* orthorhombic tridymite (SiO2) (C2221): r²SCAN (remark: doubtful) hole mass (harmonic mean over directions) 2.690 m_e
* Mg2ZrPbO6 (R3), +3% biaxial strain in the (0001) plane: PBEsol (remark: doubtful) hole mass (harmonic mean over directions) 1.160 m_e
* Te2SeSO8 (Cm), -2.4% uniaxial strain along [100], other dimensions held: r²SCAN hole mass (harmonic mean over directions) 3.351 m_e, energy relative to the unstrained cell 3.082 meV/atom, uniaxial stress, positive in tension -2.346 GPa
* ilmenite-type MgGeO3 (R-3), -1% uniaxial strain along [0001]: PBEsol hole mass (harmonic mean over directions) 2.102 m_e, energy relative to the unstrained cell 0.918 meV/atom, uniaxial stress, positive in tension -2.645 GPa
* Hf2SnS4Se2 (P3m1), at 1 GPa: rev-vdW-DF2 hole mass (harmonic mean over directions) 0.310 m_e
* LaMnSbO6 (P312): PBEsol+U (remark: doubtful) hole mass (harmonic mean over directions) 3.625 m_e
* CaPtO3 (P6322): TASK (remark: doubtful) hole mass (harmonic mean over directions) 2.396 m_e
* Au2ZnSiS3Te (Cm): PBEsol hole mass (harmonic mean over directions) 0.477 m_e